Simulation summary

With optB88-vdW//rev-vdW-DF2, we obtain for SiN adsorbed on Ru/Si-terminated CsCl-type RuSi(110) (remark: the same calculation in rev-vdW-DF2 missed its lab check) a ΔEf (vs. NH3(g), SiH4(g), H2(g)) of 0.02 eV.